Simulation summary

| Compound | Space group | System | Functional | Remark | Result |
|---|---|---|---|---|---|
| Au2CaMg (11-20) surface | #166 | film thickness 7.0 Å | LDA | doubtful: it includes the strain energy of another functional's geometry | surface formation energy 1.0 J/m^2 |
| In2SbTe | P4/mmm | - | r²SCAN | - | cell parameter a 4.364 Å; cell parameter along the c axis 6.110 Å |
| F8Fe2Hf | #121 | - | SOGGA | - | net spin moment 0.7 μ_B/atom |
| Cl3LiZn | - | neutral chlorine monovacancy (VCl) (2-fold site) in a sheet, 40-atom supercell, elemental reference states | SCAN+rVV10 | doubtful: it includes the strain energy of another functional's geometry | ΔEf 4.0 eV |
| Ti8Al5Ga | Immm | - | SevenNet-0 (machine-learned potential) | - | Voigt–Reuss–Hill shear modulus 36.79 GPa; polycrystalline Young's modulus (Hill) 99.59 GPa; largest normal-mode wavenumber at the simulation cell's Brillouin-zone center 463.0 cm-1; Ti4Al3–Ti4Ga3 mixing energy (P6/mmm endmembers as reference) -5.872 meV/atom; νH 0.353; longitudinal wave speed cL in a polycrystal 6.220 km s⁻¹ |
| Mg5SSe2Te2 | #8 | - | evGW0@r2SCAN | - | calculated energy band gap 3.7 eV |
| Al3As3Ga4P4 | #44 | neutral arsenic on the aluminum site (AsAl) (site 1 of 3), 28-atom supercell, elemental reference states | GGA-PBEsol | - | ΔEf 2.6 eV |
| GaSc5Te4 (110) surface | #87 | film thickness 12.9 Å | MACE-MPA-0 (machine-learned potential) | - | surface formation energy 0.5 J/m^2 |
| HfRh6Ti | #123 | manganese substituting for hafnium (MnHf), 1/4 substitution | GGA-PBEsol | - | DOS within ~0.4 eV of EF 0.905 states/eV per atom; DOS spin polarization near EF 5.43 %; maximum atom-resolved spin moment 2.611 μB |
| Mo4Nb4W3 | - | (110) slab, film thickness ~9 Å, plane indexed on the ordered lattice, Ta replacing the outermost W atoms | LDA | - | work function φ 4.1 eV |
| AgTi | - | (101) slab, thickness ≈ 14 Å, Au substituted for the outermost Ag | r²SCAN | - | work function φ 4.4 eV |
| Al2As2Sr (11-20) surface | #194 | film thickness 8.0 Å | HSE | doubtful: it includes the strain energy of another functional's geometry | surface formation energy 0.8 J/m^2 |